Simulation summary

HSE06 ΔSCF on r2SCAN+rVV10 geometries predicts that a Cl atom (bonded to Ta; Cl-Ta 2.26 Å) of intact adsorbed TaCl5 on a-SiO2 functionalized with OH at 4.1 groups/nm² (coverage 0.69 per nm²) (remark: not checked against measurements; one small patch, and a learned potential made the glass; the surface is metastable, as it has a lower form) has a Cl 2p3/2 chemical shift referenced to gas-phase TaCl5, mean of 5 Cl bonded to Ta of -0.89 eV.
PBEsol ΔSCF on r2SCAN+rVV10 geometries predicts that a Cl atom (in Cl3Ti; bonded to Ti) of the adsorbed product of the step TiCl4 → TiCl3* + Cl* on uncovered (110) face of tungsten (coverage 0.88 per nm²) (remark: not checked against measurements; the product may have lower forms) has a ΔBE(Cl 2p3/2) vs. Cl bonded to Ti in TiCl4(g) (adsorbate-free surface work function Φ added) of -2.75 eV.
PBEsol ΔSCF on r2SCAN+rVV10 geometries gives a Cl atom (bonded to Sn, and to Ti of the surface; one of 4 alike) of intact adsorbed SnCl4 on pristine TiN(100) (coverage 0.86 per nm²) (remark: not checked against measurements) a ΔBE(Cl 2p3/2) vs. Cl bonded to Sn in SnCl4(g) (adsorbate-free surface work function Φ added) of -4.50 eV.
r2SCAN ΔSCF on r2SCAN+rVV10 geometries gives a Cl atom (in Cl4Ta; bonded to Ta, and to Zr of the surface; accepting an H bond from O; Cl-Ta 2.63 Å, Cl-surface Zr 2.75 Å) of the adsorbed product of the step O-H* + TaCl5 → O-TaCl4* + HCl on hydroxylated monoclinic ZrO2(-111), with 4.5 bridging OH per nm² (coverage 0.75 per nm²) (remark: not checked against measurements; the product may have lower forms) a Cl 2p3/2 chemical shift referenced to gas-phase TaCl5, mean of 5 Cl bonded to Ta of -2.87 eV, an initial-state Cl 2p3/2 core-level shift vs. Cl bonded to Ta in gas-phase TaCl5, averaged over 5 such atoms of -1.86 eV and a core-hole screening (final-state) term of the Cl 2p3/2 shift relative to Cl bonded to Ta in gaseous TaCl5, a 5-atom average of -1.01 eV.